Computed values

Formula & Symmetry & System & Functional & Result \\
\hline
CsSrI3 & Pnma & - & DFT-r2SCAN & volume 46.1 Å³ per atom \\
CsFe2P4 & Fddd, no. 70 & double counting: fixed, bands: pbesol, kelvin: 600 & PBEsol+DMFT at 600 K with a fixed double counting & magnetic ions' share of the states at the poorer edge of the gap by DMFT, taken as 0 if there is no gap or a wide band sets it 0.00 % \\
Fe2ZrS7 & Amm2, no. 38 & - & r2SCAN+rVV10 & density 3.25 g/cm³; energy above competing phases 223 meV/atom; cohesive energy 4.43 eV/atom \\
Fe3CoGe2 & P3m1, no. 156 & - & r2SCAN+rVV10 & formation energy -0.03 eV per atom \\
TaMnRu2 & Fm-3m, no. 225 & - & DFT-r2SCAN & largest atomic moment 3.83 μB; magnetisation 0.00 T; size of the spin polarisation at Fermi level 0.00 %; lead of parallel spins over the best other order -6 meV per magnetic atom \\
WFe5P3 & Amm2, no. 38 & - & DFT-r2SCAN & density 8.54 g/cm³; cohesive energy 4.87 eV/atom; states at Fermi level 0.474 per eV per atom \\
KNaAg2Te2 & C2/m, no. 12 & - & r2SCAN+rVV10 & formation energy -0.64 eV per atom \\
RhNbF8 & C2/c, no. 15 & - & r2SCAN+rVV10 & volume 11.3 Å³ per atom \\